Computed values

formula & symmetry & system & functional & remark & result \\
\hline
ZrSiO4 (zirconium(IV) silicate) & No. 141 & Mn-on-Si substitution (MnSi), dopant-favourable growth limit, (Δμ_Mn, Δμ_Si) = (-4, -7.11) eV with respect to the elements & r2SCAN with HSE06 band edges & not checked against measurements & formation energy E_f of the defect with charge +2 for a Fermi level at the top of the valence band -1.58 eV; formation energy E_f of the defect with charge +1 for a Fermi level at the top of the valence band -0.85 eV; formation energy E_f of the defect with charge 0 for a Fermi level at the top of the valence band 1.43 eV; formation energy E_f of the defect with charge -1 for a Fermi level at the top of the valence band 4.77 eV; formation energy E_f of the defect with charge -2 for a Fermi level at the top of the valence band 9.37 eV; ΔH_f (E_F = E_VBM + E_g/2) 1.43 eV \\
manganese interstitial in amorphous Si3N4 & - & Fermi energy at midgap & HSE06 on r2SCAN geometries & not checked against measurements; a learned potential made the glass; no lower charge was tried; the guest binds to a flaw of the glass in some cells; this method may prefer other sites & most stable charge state 0.00 e \\
amorphous Ga-Zn oxide (Ga:Zn = 1:1) & - & Zn atom (with a share of the trapped electrons; neighbours O at 1.91 and 1.99 Å; nearest metal Ga at 2.35 Å; 4.66 Å from the defect) at interstitial H (charge -1; as a hydroxyl; nearest metals Ga at 2.5 Å, Zn at 2.6 Å, Zn at 2.7 Å, Ga at 2.7 Å and Ga at 3.6 Å) & r2SCAN meta-GGA & not checked against measurements; a learned potential made the glass; metals trap two of the electrons; includes a lasting rearrangement of the glass; without the cell's charged background, about 0.2 eV higher per unit of positive charge; with the core hole its sign may differ & initial-state chemical shift of the Zn 1s binding energy from its mean in the defect-free film 0.74 eV; initial-state Zn 1s core-level shift (CLS) from the same atom's binding energy in the pristine structure 0.63 eV \\
hydroxylated α-Al2O3(0001), with 15.3 bridging OH per nm² & - & C atom (in C4H10AlO3; bonded to 2 H, C and Al; one of 2 alike) of the adsorbed product of the step O-AlEt2* + O3 → O-AlEt(CH2CH2-OOOH)* (earlier: AlEt3 monomer binds at O-H and loses Et as C2H6), coverage 0.73 per nm² & PBEsol ΔSCF on r2SCAN+rVV10 geometries & not checked against measurements; the product may have lower forms & C 1s binding energy shift relative to C bonded to 2 H, C and Al in gas-phase triethylaluminum -2.00 eV \\
a-HfO2/a-SiO2 stack & - & Hf atom (bonded to 5 O at 1.95 to 2.16 Å and 1 H at 2.04 Å; bonded to the added H; 0.6 Å into the amorphous HfO2 from the interface) at an O vacancy with added H (charge -1; 1.5 Å into the amorphous HfO2 from the interface) in a stack & r2SCAN ΔSCF on HSE06 geometries & atoms' shifts narrowly missed their lab check; one small model of the interface; the frozen core made Hf's shifts 21% too large in test molecules & Hf 4f chemical shift from the average binding energy in the bulk-like region of the amorphous HfO2 in the absence of the defect -0.22 eV \\
N-substituted o-HfO2 (Pca2₁, polar) with N on 3.12% of anion sites and compensating vacancies on 1.56% of O sites & - & (001) film at 0% biaxial strain (Hf32O61N2 cell), homogeneous polar-to-reversed-polar path via tetragonal symmetry & DFT-LDA & the same calculation in r2SCAN+rVV10 missed its lab check; real films switch at far lower fields & intrinsic coercive field from the maximum slope of the switching path, forward 16.3 MV/cm; ideal coercive field from the steepest point of the switching energy profile, backward 13.1 MV/cm \\
B1 magnesium monoxide & - & Ga-Al pair (GaMg–AlMg), charge 0, atom: Ga with 6 O at 2.28 to 2.34 Å and 5 Mg at 2.93 to 2.95 Å, part of the defect & PBEsol ΔSCF on r2SCAN geometries & such values missed their lab check, which had only other elements & ΔE_B(Ga 2p) relative to Ga_Mg (q = +1) -2.16 eV \\
one Hf atom on substrate-free monolayer 1H-MoSe2 with an isolated O_Se point defect in the top Se sublayer & - & - & HSE06+rVV10 on r2SCAN+rVV10 geometries & the same calculation in r2SCAN+rVV10 missed its lab check; at its deepest site the atom has taken the place of one Mo, which it pushed off; a lower state that displaces an atom of the sheet isn't counted & E_ads at the most favorable site, referenced to the isolated atom, positive for binding 4.52 eV; energy at the most stable site relative to an adatom on the pristine sheet -2.31 eV \\